{"formula": "first transition state in the aqueous oxidation of the Si-P bond of SiH2(OH)-PH2 (a cluster model of phosphorus-doped silicon) by ClO⁻", "case": "3 further explicit waters, etchant at 1 mol/L, multistep oxidation; at this point: Si-O forms", "xc": "ωB97M-V/SMD//B3LYP-D4", "Si–P(leaving group) Wiberg bond index": 0.94, "IAO net charge q(Si) of the central atom [e]": 0.99, "IAO charge q(P) of the leaving atom [e]": -0.19, "Si-O Wiberg bond order (forming bond)": 0.17}